Calculated properties

Crystal & Symmetry & Functional & Remark & Result \\
\hline
trigonal GaNO$_{4}$ & No. 154 & SevenNet-l3i5 (machine-learned potential) & without LO-TO splitting & highest phonon wavenumber at q = 0 (without LO–TO splitting) 1075 1/cm \\
orthorhombic intermetallic MnFe$_{2}$Co & No. 47 & MACE-MPA-0 (machine-learned potential) & - & compression modulus 165 GPa \\